Within r2SCAN, marcasite-type OsP₂ is found to have a vt (polycrystal) of 4.273 km s⁻¹ and a ΘD (elastic) of 571.9 K.

Sr₂HfRuO₆ in #123 was studied in PBE, where its total magnetic moment per atom equals 0.2 μB per atom.

Within rev-vdW-DF2, AuBNI in P3m1 is found to have a theoretical band-gap energy of 0.0 eV.

Within RPBE, CoRu in #221 is found to have an E_f of 0.4 eV per atom.